Within DFT-PBEsol, randomly distributed C interstitials in cubic Nb (space group Im-3m) (6.0 defects per 100 lattice sites) is found to have a minimum interatomic distance r<sub>min</sub> for C-C pairs of 2.99 Å, a closest C···Nb contact of 2.01 Å and a minimum interatomic distance r<sub>min</sub> for Nb-Nb pairs of 2.63 Å.